polar o-ZrO<sub>2</sub> with 3.12% of the cations replaced by Te, σ = 0, Zr<sub>31</sub>TeO<sub>64</sub> SQS (one configuration), homogeneous P reversal through Pbcm, O anions traversing the metal planes
functional: r2SCAN+rVV10
average displacement of the anions with respect to the cations: 0.703 angstrom
path-averaged dynamical charge of the anion: -2.06 e

orthorhombic Pca2_1 ZrO<sub>2</sub> doped with Ge on 6.25% of the cation sites, with uncompensated vacancies on 1.56% of the O sites, σ = 0, Zr<sub>30</sub>Ge<sub>2</sub>O<sub>63</sub> SQS (one configuration), homogeneous P reversal through Pbcm, O anions traversing the metal planes
functional: r2SCAN+rVV10
average displacement of the anions with respect to the cations: 0.761 angstrom
path-averaged dynamical charge of the anion: -2.05 e